Calculated properties

compound & space group & method & result \\
\hline
Ra3BaSi2O4 & Pmn21 & r2SCAN & volume 24 Å³ per atom \\
Ba3I5Cl & P2/m & PBE & theoretical least direct gap 4.01 eV \\